According to DFT (r2SCAN), LaRhGa4 (Pmma) has a mean atomic volume of 18.9 Å³/atom. According to Boltzmann equation in the hybrid HSE06, Ga4GeO7 (Pmn21) has a κ$_C$/(κ$_P$ + κ$_C$) at room temperature (phonon BTE, HSE06) of 9.71 %, a ratio of κ$_L$ along the most conductive direction to that along the least conductive at room temperature (Boltzmann transport, HSE06) of 1.33, a HSE06 lattice thermal conductivity along the least conductive direction at room temperature of 2.97 W m⁻¹ K⁻¹, a mean relative phonon linewidth at room temperature (BTE, HSE06) of 1.91 % and an average κ$_L$ at room temperature (HSE06, BTE) of 3.62 W m⁻¹ K⁻¹. At the r2SCAN+U level, monoclinic V$_2$O$_4$F (No. 9) shows a mean atomic volume of 14.2 Å³/atom. At the DFT (r2SCAN) level, Y4PdCd (F-43m) shows a formation energy from the elements of -0.47 eV/atom.